DFT results

## Mn₃Rh (#221), +0.75% biaxial strain in the (001) plane
MACE-MPA-0 (machine-learned potential) results
remark: without LO-TO splitting
top zone-centre optical mode: 180 cm-1

## PbZn₄S₂Se₃ (#160), on the lattice of HgZn4S2Se3
HSE06 results
remark: without LO-TO splitting
top zone-centre optical mode: 363 cm-1

## ordered Ga₀.₂Al₀.₈As₀.₂Sb₀.₈ (#160), +1.5% biaxial strain in the (0001) plane
PBEsol results
remark: without LO-TO splitting
top zone-centre optical mode: 346 cm-1

## cubic perovskite BaMoO₃ (#221), -3% uniaxial strain along [111]
r2SCAN results
remark: without LO-TO splitting
top zone-centre optical mode: 556 cm-1

## YAg2Ga2 (I4/mmm)
r2SCAN results
remark: without LO-TO splitting
top zone-centre optical mode: 251 cm-1

## Ga₆N₃PAs₂ (#157)
HSE06 results
remark: without LO-TO splitting
top zone-centre optical mode: 588 cm-1

## Pb2MgS3 (P-3m1)
PBEsol results
remark: without LO-TO splitting
top zone-centre optical mode: 278 cm-1

## MgZrCo (Cmcm), at 6 GPa
r2SCAN results
remark: without LO-TO splitting
top zone-centre optical mode: 312 cm-1